DFT results

r²SCAN predicts that an O atom (bonded to 1 In, 2 Ga and 1 Zn; to 2 Ga and 1 Zn without the defect; 3.83 Å from the defect) at an O vacancy holding one H (charge -1; as H on metal; the missing O was bonded to 2 In, 1 Ga and 1 Zn; nearest metals In at 1.3 Å, In at 2.1 Å, Ga at 2.3 Å, Zn at 2.7 Å and Ga at 3.4 Å) in a-InGaZnO4 (cooling rate 3 K/ps) (remark: such values missed their lab check; a learned potential made the glass; metals trap two of the electrons, and in HSE06 such forms are almost never as stable as charge +1) has a C_Q (e²qQ/h) of ¹⁷O of -3.97 MHz and an EFG asymmetry parameter η of 0.67.